{"formula": "TiTaN2", "sg": "P3m1", "case": "+1.6% biaxial strain in the (0001) plane", "xc": "rSCAN", "D(E) averaged from about 0.2 eV below to about 0.2 eV above EF [states/eV per atom]": 0.647, "Fermi-surface average of vF [10⁵ m/s]": 2.969}